[rev-vdW-DF2] Ru_4 on single-layer WS₂, lowest form found, unreacted with the surface (remark: the same calculation in r2SCAN+rVV10 missed its lab check; rests on an intact structure that is metastable against reacting with the surface): splitting energy into 2-atom + 2-atom adsorbed clusters = 3.24 eV
[r2SCAN+rVV10] Ni_4 on NH-terminated TiN(111), NH filling every site of the next N layer, lowest form found, unreacted with the surface (remark: this method missed its lab check; rests on an intact structure that is metastable against reacting with the surface; an idealized termination): splitting energy into 2-atom + 2-atom adsorbed clusters = 2.87 eV
[HSE06+D3(BJ)//r2SCAN+rVV10] W_4 on clean β-Si₃N₄(0001), lowest form found, unreacted with the surface (remark: the same calculation in r2SCAN+rVV10 missed its lab check; rests on an intact structure that is metastable against reacting with the surface; the surface is metastable, as it has a lower form): splitting energy into 2-atom + 2-atom adsorbed clusters = -0.40 eV
[rev-vdW-DF2] Ru_4 on single-layer MoS₂, lowest form found, unreacted with the surface (remark: the same calculation in r2SCAN+rVV10 missed its lab check; rests on an intact structure that is metastable against reacting with the surface): splitting energy into 2-atom + 2-atom adsorbed clusters = 2.83 eV
[r2SCAN+rVV10] AlN(101̄0)-supported Ti_4 cluster (bare support), lowest form found, unreacted with the surface (remark: this method missed its lab check; a much lower form may have been missed; the flat form isn't level): splitting energy into 2-atom + 2-atom adsorbed clusters = 2.07 eV